1. In3Ga2AlAs6 (Pmm2), neutral Al-on-Ga antisite, 24-atom cell, from the pure elements: SCAN+rVV10 (remark: doubtful: it includes the strain energy of another functional's geometry) formation energy -0.49 eV
2. Sn2SSe3 (Pmn21), neutral S vacancy, 24-atom cell, from the pure elements: r2SCAN+D3(BJ) formation energy 1.83 eV
3. Nb12Al3Sn (No. 47), V_Nb[0] center (site 5 of 5), 32-atom cell, from the pure elements: LDA (remark: doubtful: it includes the strain energy of another functional's geometry) formation energy 2.61 eV
4. RbBe4As3 (No. 123), V_Be[0] center, 32-atom cell, from the pure elements: LDA (remark: doubtful: it includes the strain energy of another functional's geometry) formation energy 0.96 eV
5. LaPd4Ag2 (No. 139), V_La[0] center, 28-atom cell, from the pure elements: SOGGA (remark: doubtful: it includes the strain energy of another functional's geometry) formation energy 5.91 eV
6. Ru5Pt7 (No. 8), C_i[0] center, 36-atom cell, Pt-rich: HSE06 (remark: doubtful: it includes the strain energy of another functional's geometry) formation energy 1.38 eV
7. MoCr2 (No. 194), C_i[0] center, 36-atom cell, Cr-rich: r²SCAN formation energy 0.20 eV
8. Cs2NbBr2I4 (No. 139), Br_i[0] center, 36-atom cell, from the pure elements: HSE06 (remark: doubtful: it includes the strain energy of another functional's geometry) formation energy 0.18 eV
9. CaBi2O6 (No. 136), H_i[0] center, 36-atom cell, from the pure elements: r²SCAN formation energy -1.55 eV
10. CaMg5Sc4 (No. 123), Ca_Mg[0] center (site 3 of 3), 40-atom cell, from the pure elements: PET-MAD-S 1.6 (machine-learned potential) formation energy 1.19 eV
11. La2Pd3CuAl4 (No. 115), Al_Pd[0] center (4-fold site), 30-atom cell, from the pure elements: PBEsol formation energy 0.90 eV
12. Hf2Ti2VN5 (R-3m), neutral Hf-on-V antisite, 40-atom cell, from the pure elements: PET-MAD-S 1.6 (machine-learned potential) formation energy -1.35 eV
13. La2Zn3MnGe4 (No. 115), Mn_i[0] center, 30-atom cell, from the pure elements: HSE06 (remark: doubtful: it includes the strain energy of another functional's geometry) formation energy 3.21 eV
14. Sc5Se4S (Immm), neutral Sc vacancy (site 3 of 3), 30-atom cell, from the pure elements: LDA (remark: doubtful: it includes the strain energy of another functional's geometry) formation energy 1.24 eV
15. Ti3Ru8Al5 (No. 107), V_Ru[0] center (site 1 of 4), 32-atom cell, from the pure elements: PBEsol formation energy 1.92 eV
16. LaCu2GeSi (I4mm), neutral Cu-on-Si antisite, 25-atom cell, from the pure elements: HSE06 (remark: doubtful: it includes the strain energy of another functional's geometry) formation energy 1.41 eV
17. V15Pt (No. 221), Pt_V[0] center (site 1 of 4), 32-atom cell, V-rich: PET-OMat-S (machine-learned potential) formation energy 0.67 eV
18. BaMg6Sn2 (No. 123), Sn_Mg[0] center (14-fold site), 36-atom cell, from the pure elements: r2SCAN+SOC formation energy -0.18 eV
19. Ca2Pt4AgGa3 (P-4m2), neutral Ga vacancy (8-fold site), 30-atom cell, from the pure elements: optB88-vdW (remark: doubtful: it includes the strain energy of another functional's geometry) formation energy 1.53 eV
20. Hf2PtS4Se2 (No. 156), V_S[0] center (site 4 of 4), 36-atom cell, from the pure elements: PET-OMat-S+D3(BJ) (machine-learned potential) formation energy 4.21 eV
21. Sr4Mg3Al (No. 123), V_Sr[0] center (8-fold site), 32-atom cell, from the pure elements: HSE06 (remark: doubtful: it includes the strain energy of another functional's geometry) formation energy 1.34 eV
22. ordered AlP0.5As0.5 (No. 160), Al_P[0] center (site 2 of 4), 48-atom cell, from the pure elements: r²SCAN formation energy 4.56 eV
23. CaGeN (No. 129), V_Ca[0] center, 24-atom cell, from the pure elements: PET-OMAD-S (machine-learned potential) formation energy 4.00 eV
24. V10Si6C (No. 162), Vac_V[0] center (site 1 of 3), 34-atom cell, from the pure elements: BEEF-vdW (remark: doubtful: it includes the strain energy of another functional's geometry) formation energy 2.00 eV